First-principles data

* rhombohedral Pb₄S₃Se in R3̄m, V_S⁰ (site 2 of 2), 32 atoms/cell: DFT (r2SCAN) mean outward shift of the defect site's first shell of neighbours -0.068 Å, largest shift of a host atom 0.077 Å
* NiAu4Cu2 in I4/mmm, neutral Au-on-Ni antisite, 28-atom cell: DFT (r2SCAN) mean outward shift of the defect site's first shell of neighbours 0.059 Å, largest shift of a host atom 0.081 Å
* tetragonal SrRuFeGe₂ in I4̄m2, V_Fe⁰, 25 atoms/cell: DFT (r2SCAN) mean outward shift of the defect site's first shell of neighbours -0.269 Å, largest shift of a host atom 0.330 Å
* triclinic In₃Al₃P₅As in P1, V_P⁰ (site 2 of 5), 24 atoms/cell: DFT (r2SCAN) mean outward shift of the defect site's first shell of neighbours -0.126 Å, largest shift of a host atom 0.662 Å